PBEsol run on hexagonal La2O3 in P-3m1, under biaxial strain of +1.5% in the (0001) plane finished: ΔE vs. the undeformed cell = 4.865 meV/atom, ⟨σ∥⟩ (tension positive) = 3.302 GPa